First-principles data

Task: estimate the GFN1-xTB (tight binding) result for hexagonal MoW₂NbS₈ (space group No. 187) (remark: doubtful: it relaxed to a cell whose proportions differ from the given one's by over 8%).
Answer: bulk modulus B_0 58 GPa

Q: What does PBE+D3(BJ) give for tetragonal TiBi₂BeO₆ (space group No. 99)?
A: The volume is 12.0 Å³ per atom.